Simulation summary

We ran r2SCAN on Fe₂S₃N (Pm, #6) and found that its lattice constant a is 4.261 Å, its lattice constant b is 3.254 Å, its lattice constant c is 5.239 Å, its density is 5.072 g/cm³ and its mean distance to the nearest neighbour is 1.988 Å.